crystal	symmetry	case	method	remark	result
Ge3Si5	P3m1	-1% equibiaxial strain in (0001)	MACE-MPA-0 (machine-learned potential)	-	elastic strain energy 2.611 meV per atom; mean biaxial stress (tension positive) -1.971 GPa
WRuO5	Amm2	(100) biaxial strain, ε∥ = +1.5%, ε⊥ = 0	PET-OMat-S (machine-learned potential)	-	elastic strain energy 8.362 meV per atom; mean biaxial stress (tension positive) 6.263 GPa
Ni3PdFe2Mn2	P4mm	uniaxial strain ∥ [001]: -1.5%	PET-OMat-S (machine-learned potential)	-	elastic strain energy 0.659 meV per atom; applied uniaxial stress (σ > 0 for tension) -1.140 GPa
NbMoGe2Si2	Pm	-0.75% biaxial strain in the (001) plane	PET-OMat-S (machine-learned potential)	-	elastic strain energy 1.734 meV per atom; mean biaxial stress (tension positive) -2.378 GPa
Sn2Ag3In2	C2/m	+1.5% [100]/[010] shear strain	PET-MAD-S 1.6 (machine-learned potential)	doubtful	elastic strain energy 0.142 meV per atom; shear component of the stress tensor 0.137 GPa
IrTaBa2O6	P4/mmm	+1.5% equibiaxial strain in (001)	CHGNet 0.3.0 (machine-learned potential)	-	elastic strain energy 4.916 meV per atom; mean biaxial stress (tension positive) 3.774 GPa
Pt2GeSi	P21/m	+2.25% [010]/[001] shear strain	SevenNet-l3i5 (machine-learned potential)	-	elastic strain energy 0.701 meV per atom; shear component of the stress tensor 0.610 GPa
iron monoselenide (FeSe)	-	2D form, ε_biax = +1.5% in plane	PET-OMat-S (machine-learned potential)	-	elastic strain energy 2.902 meV per atom; mean normal membrane stress (tension positive) 0.862 N/m
HfZr3O8	P-4m2	+2.4% uniaxial strain along [110]	GGA-PBE	-	elastic strain energy 7.785 meV per atom; applied uniaxial stress (σ > 0 for tension) 9.217 GPa
Al2GaB2N5	R3m	uniaxial strain ∥ [0001]: -3.6%	SevenNet-l3i5 (machine-learned potential)	-	elastic strain energy 19.68 meV per atom; applied uniaxial stress (σ > 0 for tension) -19.53 GPa
SnTiO4	Pnc2	uniaxial strain ∥ [010]: -2.4%	PET-MAD-S 1.6 (machine-learned potential)	-	elastic strain energy 3.245 meV per atom; applied uniaxial stress (σ > 0 for tension) -3.838 GPa
Sn3PbS2Se2	-	sheet, -0.75% biaxial strain in its plane	SevenNet-l3i5 (machine-learned potential)	-	elastic strain energy 0.737 meV per atom; mean normal membrane stress (tension positive) -0.345 N/m
wurtzite SiGe	P63mc	uniaxial strain ∥ [11-20]: -4.5%	vdW-DF-C09	-	elastic strain energy 21.75 meV per atom; applied uniaxial stress (σ > 0 for tension) -7.113 GPa
Nb2AsP	Pc	-1.5% biaxial strain in the (001) plane	GGA-PBEsol	-	elastic strain energy 8.019 meV per atom; mean biaxial stress (tension positive) -5.304 GPa
InAlAsBi	Pmm2	-1% equibiaxial strain in (100)	RPBE	-	elastic strain energy 1.907 meV per atom; mean biaxial stress (tension positive) -0.878 GPa
GeSi3	Pmn21	-0.75% equibiaxial strain in (001)	MACE-MPA-0 (machine-learned potential)	-	elastic strain energy 0.912 meV per atom; mean biaxial stress (tension positive) -0.926 GPa
HfZrSi2O8	I-4m2	+2.4% uniaxial strain along [100]	PET-MAD-S 1.6 (machine-learned potential)	-	elastic strain energy 6.783 meV per atom; applied uniaxial stress (σ > 0 for tension) 8.034 GPa
Ge3Si	P3m1	+2.4% equibiaxial strain in (0001)	AM05	doubtful	elastic strain energy 12.95 meV per atom
rhombohedral moly disulfide	-	uniaxial strain ∥ [11-20]: +3.6%	PBE+D3(BJ)	-	elastic strain energy 13.14 meV per atom; applied uniaxial stress (σ > 0 for tension) 6.691 GPa
K2NiF4-type ZrBa2S4	-	+0.5% equibiaxial strain in (001)	PET-OMAD-S (machine-learned potential)	-	elastic strain energy 0.544 meV per atom; mean biaxial stress (tension positive) 0.636 GPa
CdI2-type MgI2	P-3m1	+3.38% shear strain between [1-100] and [11-20]	DFT-LDA	-	elastic strain energy 2.085 meV per atom; shear component of the stress tensor 0.617 GPa
LuRbSe2	R-3m	uniaxial strain ∥ [0001]: -3%	GGA-PBEsol	-	elastic strain energy 4.509 meV per atom; applied uniaxial stress (σ > 0 for tension) -1.992 GPa
WHfO5	Pm	uniaxial strain ∥ [100]: +0.75%	PET-OMAD-S (machine-learned potential)	-	elastic strain energy 0.414 meV per atom; applied uniaxial stress (σ > 0 for tension) 1.278 GPa
h-boron nitride	P63/mmc	+1.12% [11-20]/[1-100] shear strain	GFN1-xTB (tight binding)	-	elastic strain energy 1.079 meV per atom; shear component of the stress tensor 3.380 GPa